DFT results

Task: estimate the DD-r²SCANH with spin-orbit coupling result for Y(OH)2F (#11).
Answer: smallest vertical gap relative to the band gap E_g, both from DD-r2SCANH 0.00 eV

Task: estimate the DD-r²SCANH with spin-orbit coupling result for Rb2Zn3O4 (#15).
Answer: smallest vertical gap relative to the band gap E_g, both from DD-r2SCANH 0.00 eV

Q: What does DD-r²SCANH with spin-orbit coupling give for RbK3O2 (P-4m2)?
A: The smallest vertical gap relative to the band gap E_g, both from DD-r2SCANH is 0.08 eV.

Q: What does DD-r²SCANH give for stishovite (SiO2) (P42/mnm)?
A: The smallest vertical gap relative to the band gap E_g, both from DD-r2SCANH is 0.00 eV.

Q: What does DD-r²SCANH with spin-orbit coupling give for alpha-cesium lead chloride?
A: The smallest vertical gap relative to the band gap E_g, both from DD-r2SCANH is 0.00 eV.

Q: What does DD-r²SCANH with spin-orbit coupling give for CaSnSiO5 (#15)?
A: The smallest vertical gap relative to the band gap E_g, both from DD-r2SCANH is 0.12 eV.

Task: estimate the DD-r²SCANH result for Ca3Al2Si3O12 (Ia-3d).
Answer: smallest vertical gap relative to the band gap E_g, both from DD-r2SCANH 0.00 eV

Task: estimate the DD-r²SCANH with spin-orbit coupling result for bismuth sulfoiodide (#216).
Answer: smallest vertical gap relative to the band gap E_g, both from DD-r2SCANH 0.48 eV

Task: estimate the DD-r²SCANH with spin-orbit coupling result for K2Pb2O3 (#199).
Answer: smallest vertical gap relative to the band gap E_g, both from DD-r2SCANH 0.02 eV

Q: What does DD-r²SCANH with spin-orbit coupling give for Ga2Al4O9 (#165)?
A: The smallest vertical gap relative to the band gap E_g, both from DD-r2SCANH is 0.04 eV.

Q: What does DD-r²SCANH with spin-orbit coupling give for Tl2TeCl6 (Fm-3m)?
A: The smallest vertical gap relative to the band gap E_g, both from DD-r2SCANH is 0.27 eV.

Task: estimate the DD-r²SCANH result for KScP2O7 (P312).
Answer: smallest vertical gap relative to the band gap E_g, both from DD-r2SCANH 0.09 eV